{"formula": "(001) orthorhombic manganese phosphide surface", "sg": "#62", "case": "5.8 Å thin film", "xc": "GGA-PBE", "density of states within about 0.2 eV of the Fermi energy [states/eV per atom]": 0.806, "spin polarization near the Fermi level [%]": -34.85, "largest on-site spin moment [μ_B]": 2.341}
{"formula": "Co3S4", "sg": "I41/amd", "case": "neutral S interstitial, 28-atom cell", "xc": "r²SCAN", "density of states within about 0.4 eV of the Fermi energy [states/eV per atom]": 0.476}
{"formula": "hafnium niobium oxide (HfNb3O8)", "sg": "#166", "xc": "RPBE", "density of states within about 0.4 eV of the Fermi energy [states/eV per atom]": 0.567}
{"formula": "Ga3AlAs2P2", "sg": "#1", "case": "Cd-for-Ga substitution (site 3 of 3), 1 in every 12 substituted", "xc": "PET-OMat-S (machine-learned potential)", "energy of substitution [eV]": 0.99}
{"formula": "AsSb3STe2Se3", "sg": "#8", "case": "Ti-for-Sb substitution (next to 2 S, 2 Se and 1 Te), 1 in every 9 substituted", "xc": "MACE-MPA-0+D3(BJ) (machine-learned potential)", "energy of substitution [eV]": -1.72}
{"formula": "magnesium cadmium zinc oxide (Mg2CdZnO4)", "sg": "#38", "case": "(010) surface, 16.0 Å thin film", "xc": "HSE06@PBE", "calculated lowest direct band-gap energy E_dir [eV]": 2.643}
{"formula": "yttrium scandium tantalum oxide (YScTa2O8)", "sg": "#3", "xc": "GGA-PBEsol", "bulk modulus [GPa]": 133}
{"formula": "ordered Sn0.125Si0.875C", "sg": "#216", "xc": "MACE-MPA-0 (machine-learned potential)", "VRH shear modulus G [GPa]": 137.2, "VRH Young's modulus [GPa]": 334.7, "elastic tensor component C11 [GPa]": 312.2, "elastic tensor component C12 [GPa]": 142.7, "elastic tensor component C44 [GPa]": 189.4, "maximum phonon frequency at Γ (simulation cell) [cm^-1]": 829.3}